DFT results

rhombohedral Ni$_{12}$Si$_{6}$Sr [R-3m, No. 166] was studied in r2SCAN meta-GGA, where its E$_{form}$ equals -0.45 eV/atom.
Within r2SCAN meta-GGA, monoclinic Cu$_{2}$SSeTeZr [C2/m, No. 12] is found to have an interband part of Im ε(ω) at a photon energy of 3 eV of 9.4 and an interband part of Im ε(ω) at a photon energy of 5 eV of 8.4.